Simulation summary

Ni4InSb [P-6m2, no. 187] by r2SCAN → E_f -0.06 eV atom⁻¹
Sc2Te [Pnma, no. 62] by r2SCAN+rVV10 → E_f -0.95 eV atom⁻¹
TmSc2Bi [Cmcm] by r2SCAN → E_f -0.53 eV atom⁻¹
LiTaO2 [P6_3/mmc, no. 194] by r2SCAN → E_f -2.59 eV atom⁻¹
YNi4Zn8 [I4/mmm] by r2SCAN → E_f -0.31 eV atom⁻¹
cubic Ti3Sb by PBEsol → E_f -0.43 eV atom⁻¹
double perovskite Ba2ZnWO6 by r2SCAN → E_f -2.71 eV atom⁻¹
alpha-Co2SiO4 by r2SCAN → E_f -1.92 eV atom⁻¹; vs experiment: formation enthalpy -353 kcal/mol (single crystal, 298 K)
Y2Al2Sn3 [C2/m] by r2SCAN → E_f -0.46 eV atom⁻¹
tetragonal SrC2 by HSE06 → E_f -0.01 eV atom⁻¹; vs experiment: formation enthalpy -18 kcal/mol (298 K)
CuZn2GaTe4 [I-42m] by r2SCAN → E_f -0.45 eV atom⁻¹
K3Se2S [P-62m] by r2SCAN → E_f -1.12 eV atom⁻¹